{"compound": "KSnFBr2", "space_group": "P2_1/m, #11", "method": "r2SCAN+D3(BJ)", "lattice constant a [Å]": 7.808, "lattice constant b [Å]": 4.246, "lattice constant c [Å]": 8.639}